First-principles data

compound; symmetry; case; theory; remark; result
Ca₂MnZnSb₂F₂; P4̄m2, tetragonal; element: Mn; r2SCAN+U+V; -; "mean U by linear response in r2SCAN 4.65 eV; mean V to the ligands by linear response in r2SCAN 0.11 eV"
YRu₃B₂; P6/mmm, hexagonal; -; PBEsol; -; energy of formation -0.47 eV/atom
LaB₃C₃; Pm3̄n, cubic; -; r2SCAN, of the electrons alone, at long wavelengths; -; "refractive index 3.291; birefringence 0.000"
KSnAs; P6₃mc, hexagonal; -; r2SCAN+rVV10; -; "calculated Kane energy of the transition across the least direct gap 1.99 eV; calculated height of the onset of absorption above the band gap 0.41 eV"
Li₂CaGeO₄; I4̄2m, tetragonal; temperature: 300; Boltzmann equation in PET-MAD (on a structure that the potential relaxed and DFT didn't); -; free path beyond which half of the heat is carried at 300 K by the Boltzmann equation in a learned potential 23.7 nm
1T-Sc₂CCl₂; P3̄m1, trigonal; temperature: 600, doping: 21; r²SCAN; -; "conductivity mass with 10²¹ electrons per cm³ at 600 K 0.74 mₑ; complexity factor with 10²¹ electrons per cm³ at 600 K 3.9; peak power factor with electrons at 600 K for 10 fs along the best axis 68.8 μW/(cm K²); conductivity mass with 10²¹ holes per cm³ at 600 K 2.35 mₑ; complexity factor with 10²¹ holes per cm³ at 600 K 1.7; peak power factor with holes at 600 K for 10 fs along the best axis 45.4 μW/(cm K²)"
LiCa2SiN3; C2/m; -; r²SCAN; -; energy of formation -1.22 eV/atom
CdSiSe2S; C2221; -; r2SCAN with independent particles and HSE06's gap; -; "electronic permittivity by independent particles 5.49; Abbe number 13.8; spread of the onset of absorption between polarisations 0.41 eV; limiting solar efficiency of a film 500 nm thick 2.0 %; absorption coefficient at 589 nm 0.00 per μm"
Na2CaZrF8; I-4; -; r²SCAN; without LO-TO splitting; top optical phonon 522 cm-1
CaMgNiH₄; P2₁3, cubic; carriers: electrons; HSE06 with spin-orbit coupling where it matters; -; mean electron mass 1.69 m_e
Na₂SrSnSe₄; Fmm2, orthorhombic; -; r2SCAN+rVV10; -; static permittivity 14.0
Li2PbSnS4; I-42m; -; r2SCAN+rVV10; -; energy of formation -0.95 eV/atom
TlC₂O₂; C2/m, monoclinic; -; r2SCAN+rVV10; -; static permittivity 10.2
ReNCl₄; I4, tetragonal; -; rev-vdW-DF2; -; "density 4.18 g/cm³; energy above competing phases 79 meV/atom"
LaThBe₂Si₂; P3̄m1, trigonal; -; phonons alone in r2SCAN, at 300 K; -; mean free path of electrons at 300 K in r2SCAN 6.8 nm
K5Li5Sb2; P-3m1; -; phonons alone in PBEsol, at 300 K; -; mean free path of electrons at 300 K 23.3 nm
Cs₂LiYF₆; Fm3̄m, cubic; -; HSE06; -; net moment 0.00 μB/atom
LaIrGe₃; I4mm, tetragonal; -; r²SCAN; -; volume 20.0 Å³/atom
vacancy-ordered double perovskite Cs₂PtI₆; -; -; derived from G0W0@r2SCAN (with r2SCAN's spin-orbit coupling added); -; calculated mismatch between 1.7 eV and the gap by G0W0 with spin-orbit coupling 0.06 eV
K₄CaBi₂; R3̄m, rhombohedral; -; r2SCAN+rVV10; -; volume 39.6 Å³/atom
Pb3CdI8; R-3m; -; r2SCAN+rVV10; -; volume 40.5 Å³/atom
HfZnP₂; P3m1, trigonal; -; HSE06; -; density 6.45 g/cm³
Ta₂CrB₆; P6/mmm, hexagonal; wavelength: 633, thickness: 10; PBEsol, for the best-conducting or the mean polarisation; above a zero of ε1 at 3.60 eV that is too damped to count; energy of the lowest plasmon for the best-conducting or the mean polarisation 23.87 eV
cubic double perovskite Ba₂ZnWO₆; -; -; HSE06; -; calculated least direct gap 4.56 eV